DFT results

DFT-r2SCAN gives Li_{i} in copper manganese arsenide (MnCuAs) (space group Pnma) (remark: may include the filling of a band) a voltage for inserting one lithium atom of -1.04 V.

DFT-r2SCAN predicts that Li_{i} in monoclinic Pt3Si has a voltage for inserting one lithium atom of -0.92 V, an excess volume of the cell with one added Li atom over the pristine cell of 16.2 Å³ and a change in the cell's net magnetic moment due to a single lithium interstitial of 0.00 μB.